DFT results

formula	case	functional	remark	O K-edge σ_abs at peak 1 of 4 [Mb]	O K-edge XANES peak height (absolute cross section, 2nd of 4 peaks) [Mb]	absolute height of the 3rd of 4 oxygen K-edge absorption peaks [Mb]	O K-edge NEXAFS peak height (absolute cross section, 4th of 4 peaks) [Mb]
amorphous In-Zn-O with In:Zn = 1:2	O atom (neighbours Zn at 1.98 Å (which has 4 O), In at 2.10 Å (5 O), Zn at 2.12 Å (5 O), In at 2.23 Å (5 O)), melt-quench model no. 4, without defects, 1 eV smearing, energy calibration from the experimental ZnO peak position	r2SCAN with half a core hole	not checked against measurements; a learned potential made the glass	1.00	1.07	0.57	0.50